Simulation summary

compound & space group & system & measured & functional & remark & result \\
\hline
tetragonal Mg4O5Zn & I4/m & - & - & DFT-LDA & doubtful & hole mass (harmonic mean over directions) 2.373 m_e \\
cubic AuCl6Na2Y & Fm-3m & - & - & WC & - & hole mass (harmonic mean over directions) 0.784 m_e \\
monoclinic Mg3O8Zn5 & Pm & +0.75% shear, axes [001] and [010] & - & PBEsol+D3 & doubtful: the differences between the cells may be largely numerical noise or rounding & hole mass (harmonic mean over directions) 0.758 m_e \\
tetragonal HfO8TiZr2 & P-42m & ε_biax = -1.5% in the (001) plane & - & GGA-PBEsol & doubtful & hole mass (harmonic mean over directions) 2.463 m_e \\
tetragonal Ba2O6PbZr & I4/m & ε_biax = -0.8% in the (001) plane & - & r2SCAN meta-GGA & doubtful & hole mass (harmonic mean over directions) 2.678 m_e \\
In3GaO6 & R3 & -0.8% biaxial strain in the (0001) plane & - & GGA-PBEsol & doubtful & hole mass (harmonic mean over directions) 1.573 m_e \\
trigonal AsIn6P5 & P3m1 & - & - & vdW-DF-C09 & doubtful: the gap is so narrow that the bands may be inverted & hole mass (harmonic mean over directions) 0.086 m_e \\
monoclinic MoSe4Te4W3 & Cm & - & - & rSCAN & - & hole mass (harmonic mean over directions) 1.146 m_e \\
HfZrO4 & Pc & at 16 GPa & - & r2SCAN meta-GGA & doubtful & hole mass (harmonic mean over directions) 1.384 m_e \\
monoclinic NbO5Ta & Pm & uniaxially strained by -2% along [001] & - & GGA-PBEsol & - & hole mass (harmonic mean over directions) 1.801 m_e \\
tetragonal AlLaO4Pb & I4mm & - & - & GGA-PBEsol & - & hole mass (harmonic mean over directions) 0.629 m_e; shear modulus (Hill average) 62.05 GPa; Young's modulus (Hill average) 164.5 GPa; elastic constant C11 251.2 GPa; elastic constant C12 104.0 GPa \\
tetragonal AsCa2O6Sc & I4/m & - & - & GGA-PBEsol & doubtful & hole mass (harmonic mean over directions) 1.991 m_e \\
rhombohedral C7Si6Sn & R3m & ε_biax = +3% in the (0001) plane & - & r2SCAN meta-GGA & - & hole mass (harmonic mean over directions) 0.631 m_e; energy relative to the unstrained cell 31.68 meV/atom; mean in-plane stress, positive in tension 14.45 GPa \\
cubic perovskite cesium cadmium fluoride & - & uniaxially strained by +1.2% along [001] & - & GLLB-SC & doubtful & hole mass (harmonic mean over directions) 1.019 m_e \\
orthorhombic Ba3HfO9Ti2 & Pmm2 & uniaxially strained by -0.8% along [010] & - & r2SCAN meta-GGA & doubtful & hole mass (harmonic mean over directions) 1.308 m_e \\
calcite calcium carbonate & R-3c & +0.75% shear, axes [1-100] and [0001] & - & r2SCAN meta-GGA & doubtful & hole mass (harmonic mean over directions) 2.648 m_e \\
rhombohedral GaGeInO4 & R3m & - & - & GGA-PBEsol & - & hole mass (harmonic mean over directions) 3.558 m_e \\
hexagonal BiGaO3 & P63/mmc & - & - & mBJ & - & hole mass (harmonic mean over directions) 1.469 m_e \\
orthorhombic GeHfO6Ti & Imm2 & - & - & r2SCAN meta-GGA & doubtful & hole mass (harmonic mean over directions) 0.790 m_e \\
tetragonal Pb3Se2Sn2Te3 & I4mm & uniaxially strained by -1.5% along [110] & - & r2SCAN meta-GGA & - & hole mass (harmonic mean over directions) 0.138 m_e \\
rhombohedral AlCd2NbS6 & R3 & ε_biax = +0.75% in the (11-20) plane & - & GGA-PBE & doubtful & hole mass (harmonic mean over directions) 0.409 m_e \\
orthorhombic B3GaN3P & Pmm2 & - & - & GFN1-xTB (tight binding) & doubtful & hole mass (harmonic mean over directions) 0.539 m_e \\
cubic potassium hexachlorotellurate & - & at 4 gigapascals & - & GGA-PBEsol & - & hole mass (harmonic mean over directions) 1.276 m_e \\
InGa3Al2Sb6 & P3m1 & - & - & r2SCAN meta-GGA & doubtful: the gap is so narrow that the bands may be inverted & hole mass (harmonic mean over directions) 0.093 m_e \\
orthorhombic CrMoO6 & Amm2 & +1.5% (001) biaxial strain, out-of-plane dimension fixed & - & GGA-PBEsol & - & hole mass (harmonic mean over directions) 1.569 m_e; energy relative to the unstrained cell 3.970 meV/atom; mean in-plane stress, positive in tension 3.442 GPa \\
zinc-blende ZnS & F-43m & +0.8% biaxial strain in the (001) plane & unstrained ZnS (zincblende, F-43m): hole mass 0.59 m_e (300 K) & GGA-PBE & - & hole mass (harmonic mean over directions) 0.369 m_e; energy relative to the unstrained cell 0.702 meV/atom; mean in-plane stress, positive in tension 0.687 GPa \\
orthorhombic Ge3NaP3 & Pmc21 & - & - & DFT-LDA & - & hole mass (harmonic mean over directions) 0.547 m_e \\
S3SeZr2 & - & nanosheet, +0.8% in-plane biaxial strain & - & GFN1-xTB (tight binding) & doubtful & hole mass (harmonic mean over directions) 3.719 m_e \\
fluorite MgF2 & Fm-3m & -3% uniaxial strain along [110] & - & vdW-DF-cx & doubtful & hole mass (harmonic mean over directions) 2.056 m_e \\
HfSi2O6 & C222 & - & - & GLLB-SC & doubtful & hole mass (harmonic mean over directions) 2.547 m_e \\
BeCd3S2Se2 & P3m1 & - & - & GGA-PBEsol & - & hole mass (harmonic mean over directions) 0.332 m_e \\
hexagonal O8Pb6Si & P63mc & - & - & r2SCAN meta-GGA & doubtful & hole mass (harmonic mean over directions) 2.568 m_e \\